DFT results

BEEF-vdW predicts that the (001) surface of MgRuO4 [P2/c] (5.0 Å film) has a density of states within about 0.2 eV of the Fermi energy of 0.536 states/eV per atom.
r²SCAN predicts that Pt at the Au position in cubic AuBaGe [P213, #198] (doped with 25% platinum) has a density of states within about 0.4 eV of the Fermi energy of 0.444 states/eV per atom.
HISS gives a (100) film of K2NaScF6 (about 12 Å thick, with Br for the outermost F) an ionization potential (IP) of 8.55 eV.
HSEsol gives a neutral missing As atom (site 1 of 2) in rhombohedral As2B4PSb [R3m, #160] (32-atom supercell) a net spin magnetization integrated over the cell of 1 Bohr magnetons.